Calculated properties

formula; space group; method; result
KSrCrF6; P-31c; r2SCAN+U; "electron occupation of the 3p subshell per potassium atom 6.0; centre of gravity of the occupied K 3p states with respect to the top of the valence band -11.18 eV; electron occupation of the 3d subshell per chromium atom 3.9; centre of gravity of the occupied Cr 3d states with respect to the top of the valence band -1.95 eV; electron occupation of the 2p subshell per fluorine atom 5.7; centre of gravity of the occupied F 2p states with respect to the top of the valence band -3.38 eV"
Ac4O8PCl; Pmn21; r2SCAN; "electron occupation of the 6d subshell per actinium atom 1.1; centre of gravity of the occupied Ac 6d states with respect to the top of the valence band -1.79 eV; electron occupation of the 5f subshell per actinium atom 0.4; centre of gravity of the occupied Ac 5f states with respect to the top of the valence band -1.30 eV; electron occupation of the 3p subshell per phosphorus atom 1.1; centre of gravity of the occupied P 3p states with respect to the top of the valence band -5.12 eV"
Ti3La6S14; P3; r2SCAN; "electron occupation of the 5d subshell per lanthanum atom 1.7; electron occupation of the 4f subshell per lanthanum atom 0.2; centre of gravity of the occupied La 4f states with respect to the top of the valence band -2.88 eV; electron occupation of the 3d subshell per titanium atom 2.6; centre of gravity of the occupied Ti 3d states with respect to the top of the valence band -3.32 eV; electron occupation of the 3p subshell per sulfur atom 4.6"
Ba4Te2SeS; P2/m; r2SCAN+rVV10; "electron occupation of the 4p subshell per selenium atom 5.5; centre of gravity of the occupied Se 4p states with respect to the top of the valence band -1.34 eV; electron occupation of the 3p subshell per sulfur atom 5.5; centre of gravity of the occupied S 3p states with respect to the top of the valence band -1.41 eV"